{"compound": "K2(O2)Cl", "space_group": "I4/mmm", "method": "DFT-r2SCAN", "mean atomic volume [Å³/atom]": 20.4}